First-principles data

[r2SCAN] polar orthorhombic (Pca21) ZrO₂ with Sr on 6.25% of the cation sites and compensating vacancies on 3.12% of the O sites, (111) film at -2% biaxial strain, one quasi-random Zr30Sr2O62 cell, single domain, axis 1 the long one and 3 along the polarization as counted from fluorite (remark: not checked against measurements): piezoelectric tensor element e31 = -0.52 C m⁻², piezoelectric tensor element e32 = -2.11 C m⁻², piezoelectric tensor element e15 = -0.02 C m⁻², piezoelectric tensor element e24 = 0.68 C m⁻²
[r2SCAN] calcium- and silicon-codoped wurtzite AlN, with 16.7% and 16.7% of cation sites occupied, respectively, (0001) film at -3% biaxial strain, one quasi-random Al32Ca8Si8N48 cell, single domain (remark: not checked against measurements): piezoelectric tensor element e31 = -0.88 C m⁻², piezoelectric tensor element e15 = -0.57 C m⁻², e31,f = -0.92 C m⁻²
[LDA] wurtzite GaN with Sb on 33.3% of the cation sites, stress-free, one quasi-random Ga32Sb16N48 cell, single domain (remark: not checked against measurements): piezoelectric tensor element e31 = -0.58 C m⁻², piezoelectric tensor element e15 = -0.03 C m⁻², e31,f = -0.19 C m⁻²
[PBEsol] cation-deficient wurtzite Zn₀.₆₇Mg₀.₃₃O with 2.08% of cation sites vacant to compensate Sn on 2.08% of cation sites, stress-free, one quasi-random Zn30Mg16SnO48 cell, single domain (remark: not checked against measurements; linear only in small strains): piezoelectric tensor element e31 = -0.54 C m⁻², piezoelectric tensor element e15 = -0.42 C m⁻², e31,f = -2.00 C m⁻²
[r2SCAN+rVV10] wurtzite ZnO with Be on 25% of the cation sites, stress-free, one quasi-random Zn36Be12O48 cell, single domain (remark: not checked against measurements): piezoelectric tensor element e31 = -0.60 C m⁻², piezoelectric tensor element e15 = -0.44 C m⁻², e31,f = -1.12 C m⁻²
[HSE06] wurtzite Al0.75Sc0.25N with Be on 12.5% of the cation sites and compensating vacancies on 4.17% of the N sites, stress-free, one quasi-random Al30Sc12Be6N46 cell, single domain (remark: not checked against measurements): piezoelectric tensor element e31 = -1.17 C m⁻², piezoelectric tensor element e15 = -0.19 C m⁻², e31,f = -1.00 C m⁻²